In8PAs6Sb in Cm, neutral In vacancy (site 3 of 8), 32-atom cell, from the pure elements by r2SCAN+D4 (remark: doubtful: it includes the strain energy of another functional's geometry) => formation energy 3.89 eV
NaRuBi2O6 in R3, neutral Ru-on-Bi antisite (site 1 of 2), 30-atom cell, from the pure elements by HSE06 hybrid DFT (remark: doubtful: it includes the strain energy of another functional's geometry) => formation energy 1.12 eV
Se3Te4Y8Zn in R-3m, #166, neutral antisite zinc on the yttrium sublattice (next to 2 Se, 3 Te and 1 Zn), 32 atoms per supercell, pure elements as reference by GAM (remark: doubtful: it includes the strain energy of another functional's geometry) => formation energy 1.73 eV
Hg2Te7Zn5 in R3m, #160, neutral tellurium interstitial, 42 atoms per supercell, pure elements as reference by GAM (remark: doubtful: it includes the strain energy of another functional's geometry) => formation energy 2.85 eV
OsClBr3 in Cc, neutral Os vacancy, 30-atom cell, from the pure elements by HSE06 hybrid DFT (remark: doubtful: it includes the strain energy of another functional's geometry) => formation energy 1.64 eV
CsIn5S8 in C2/m, #12, neutral vacant sulfur site (site 4 of 4), 28 atoms per supercell, pure elements as reference by r2SCAN+D3(BJ) => formation energy 2.61 eV
Li5NbO5 in C2/c, #15, neutral vacant oxygen site (site 3 of 3), 44 atoms per supercell, pure elements as reference by r2SCAN+D3(BJ)-ATM => formation energy 6.59 eV
BCuSSe in I2_12_12_1, #24, neutral vacant copper site, 32 atoms per supercell, pure elements as reference by r2SCAN meta-GGA => formation energy 0.40 eV